DFT results

r²SCAN run on Ni3AuP8 [R-3] finished: average volume per atom = 14.3 Å3/atom
r²SCAN run on Ag2ZrSe2S [C2/m] finished: average volume per atom = 23.5 Å3/atom
r²SCAN run on Mg₄Rh₅Zn [P4/mmm] finished: absorptive part of the interband relative permittivity at 3 eV = 9.7, absorptive part of the interband relative permittivity at 5 eV = 5.6
r2SCAN + SOC run on MoMnCo2 [Fm-3m] finished: Mo orbital magnetic moment (spin quantization axis along a) = -0.009 Bohr magnetons, Mn orbital magnetic moment (spin quantization axis along a) = 0.011 Bohr magnetons, Co orbital magnetic moment (spin quantization axis along a) = 0.051 Bohr magnetons
HSE run on CaNi₂O₄ [P2/c] finished: computed minimum vertical gap between the valence and conduction bands = 2.23 eV
r²SCAN run on LiAlO₂ (lithium aluminium oxide) [I4₁/amd] finished: non-SOC r2SCAN band gap = 7.12 eV
r²SCAN run on CuPtAsS₂ [Cmc2₁] finished: computed E_gap = 0.00 eV
r²SCAN run on NiIr₂Ga₃ [P4/mmm] finished: CIELAB lightness L* = 74, CIELAB red-green coordinate a* = 4, b* coordinate in CIELAB colour space = 6, CIELAB chroma C* = 8
r²SCAN run on Mg3Pd2Sn [P4/mmm] finished: per-atom electron population of the occupied Pd(4d) states = 9.7, palladium 4d band centre (filled states only, Fermi level at zero) = -3.36 eV, per-atom electron population of the occupied Sn(5s) states = 1.7, tin 5s band centre (filled states only, Fermi level at zero) = -7.13 eV, per-atom electron population of the occupied Sn(5p) states = 3.2, tin 5p band centre (filled states only, Fermi level at zero) = -3.12 eV
r2SCAN+rVV10 run on Ba₃S₄I₂ [C2/c] finished: C44 = 13.1 GPa, C55 = 21.2 GPa, C66 = 16.3 GPa, C15 = 3.5 GPa, C25 = -0.1 GPa, C35 = -0.4 GPa
r²SCAN run on Sr2Ni2In [Immm] finished: reflectance at 450 nm = 55 %, reflectance at 550 nm = 53 %, reflectance at 633 nm = 56 %, reflectance at 650 nm = 56 %
r²SCAN run on Al2O3 [C2/m] finished: ΔE_f = -3.22 eV atom⁻¹; vs observed: Al2O3 (corundum, R-3c): formation enthalpy -1675.7 kJ/mol, or -3.4735 eV/atom (single crystal, 298.15 K, combustion calorimetry)